| Compound | Space group | Case | Functional | Remark | Result |
|---|---|---|---|---|---|
| BaCa2Si3O9 | P-1 | - | r²SCAN | - | magnetic moment 0.00 Bohr magnetons per atom |
| rhombohedral Nd2N | R-3m, no. 166 | (0001)-oriented surface | r2SCAN+rVV10 | - | surface energy per unit area 0.93 J/m2 |
| Zn5In2Te8 | I-4m2 | (301) surface | r2SCAN+rVV10 | may be polar | surface energy per unit area 0.49 J/m2 |
| tetragonal TiCu2Ag2S4 | I-42m, no. 121 | - | a thermal average over PBEsol's bands (fitted to HSE06's, with spin-orbit coupling) | - | m*_cond (electrons, HSE06 bands) 1.187 m0; conductivity effective mass of holes from the HSE06 band structure 1.230 m0 |